Crystal & Space group & Case & Method & Remark & Result \\
\hline
Zr4S7Te & R3m & on the lattice of Sn4S7Te & GGA-PBEsol & - & lowest zone-center optical phonon frequency (negative if imaginary) 57.71 1/cm \\
VWN$_{2}$ & P$\bar{6}$ & - & r²SCAN & - & volume per atom 9 Å³/atom \\
AlCo$_{2}$Si$_{2}$ & P$\bar{3}$m1 & +2% equibiaxial strain in (0001) & HSE06 & without LO-TO splitting & highest optical phonon frequency at Γ 449 1/cm \\
ordered Sn$_{0.125}$Ge$_{0.25}$Si$_{0.625}$ & P$\bar{4}$2m & +2% strain along the [001] axis, no transverse cell relaxation & HSE06 & - & calculated E$_{g}$ (direct) 0.778 eV \\
Pt2B & I4/mcm & on the lattice of Co2B & MS-B86bl & - & electronic density of states near the Fermi level (within about 0.4 eV) 0.311 states/eV per atom \\
Zn$_{2}$CuTa & P4/mmm & - & HSE06 & - & calculated band-gap energy 0.0 eV \\
AuNb$_{7}$ & P4/mmm & - & r²SCAN & - & lowest zone-center optical phonon frequency (negative if imaginary) 93.91 1/cm \\
NbScO$_{4}$ & C2/m & - & SevenNet-l3i5 (machine-learned potential) & - & volume per atom 14 Å³/atom \\
Ga$_{3}$BP$_{3}$Sb & Amm2 & - & r²SCAN & - & calculated E$_{g}$ (direct) 1.120 eV \\
MgGe$_{2}$O$_{5}$ & Cmcm & - & DSH & - & calculated E$_{g}$ (direct) 6.080 eV \\
InNiPtSc & I$\bar{4}$m2 & - & GGA-PBEsol & - & electronic density of states near the Fermi level (within about 0.4 eV) 0.582 states/eV per atom; maximum zone-centre phonon frequency ω$_{max}$ of the modelled cell 251.8 1/cm \\
AuAlS2 & C2/c & - & r²SCAN & - & hole effective mass (harmonic mean over directions) 0.461 mₑ \\
ordered In$_{0.25}$Al$_{0.75}$P & P3m1 & - & HSE06 & - & volume per atom 22 Å³/atom \\
Au$_{2}$AgLiNa$_{2}$C$_{6}$ & C2 & - & r2SCAN+D4 & doubtful: it includes the strain energy of another functional's geometry & ΔE$_{mix}$ vs. R32 Na$_{2}$LiAg$_{3}$C$_{6}$ and R32 Na$_{2}$LiAu$_{3}$C$_{6}$ -1.925 meV/atom \\
RuGe & R$\bar{3}$m & - & r²SCAN & - & resistivity–mean free path product in the basal plane 6.471 10⁻¹⁶ Ω m²; product of resistivity and electron mean free path along the c direction 7.745 10⁻¹⁶ Ω m² \\
Cs$_{2}$H$_{2}$FBr$_{3}$ & Fmm2 & fixed Cs$_{2}$H$_{2}$FCl$_{3}$ cell & ωB97X & - & calculated band-gap energy 9.3 eV \\
LiAuCa & Imm2 & - & HSE06 & - & volume per atom 22 Å³/atom \\
Ta$_{4}$Ti & R$\bar{3}$m & - & WC & - & electronic density of states near the Fermi level (within about 0.2 eV) 1.560 states/eV per atom \\
SnSi$_{6}$C$_{7}$ & I$\bar{4}$m2 & - & PET-OMAD-S (machine-learned potential) & - & volume per atom 11 Å³/atom \\
ZnAu$_{2}$GeTe$_{4}$ & I$\bar{4}$2m & - & rSCAN & doubtful: it includes the strain energy of another functional's geometry & formation energy -0.1 eV per atom \\
BaAl2O4 & C2 & -1.2% uniaxial strain along [001] & PET-OMat-S (machine-learned potential) & - & strain energy per atom 1.250 meV/atom; uniaxial tensile stress (negative in compression) -1.997 GPa \\
AgPdHfSi$_{2}$ & I$\bar{4}$m2 & - & GGA-PBEsol & - & C$_{33}$ 251.9 GPa; C$_{44}$ 53.90 GPa; orientationally averaged unscreened plasma frequency 4.454 eV; unscreened plasma energy in the basal plane 4.361 eV; Drude plasma frequency for light polarized along c 4.634 eV; mean ρ$_{0}$ × λ over crystal directions 15.40 10⁻¹⁶ Ω m² \\
ordered In$_{0.25}$Ga$_{0.25}$Al$_{0.5}$N & R$\bar{3}$m & -3% strain along the [0001] axis, no transverse cell relaxation & GGA-PBEsol & - & calculated E$_{g}$ (direct) 2.537 eV \\
AlCuNiTi & F$\bar{4}$3m & - & BLYP & - & volume per atom 14 Å³/atom \\